First-principles data

| Formula | Space group | Functional | Result |
|---|---|---|---|
| AlIn4LiS8 | F-43m, #216 | r²SCAN | mean atomic volume 21.6 Å³/atom |
| Cs4Te3SeS2 | P1, #1 | an optimally tuned hybrid (PBE-based, with a spin-orbit correction) | calculated Eg,dir − Eg,fund (OT hybrid functional) 0.06 eV |